Simulation summary

Q: What does hybrid DFT (HSE06) give for Cu on Si's site in 4H-SiC (P63mc) (4H polytype, hexagonal (h) Si site, charge -2, 1 unpaired electron) (remark: rough, as its electronic state depends on the k-points)?
A: The on-site spring constant k<sub>min</sub> of copper in the most compliant direction is 9.0 eV/Å², the Cu self-force constant in the principal direction of intermediate stiffness is 12.0 eV/Å² and the largest eigenvalue of the on-site force-constant matrix of Cu is 12.5 eV/Å².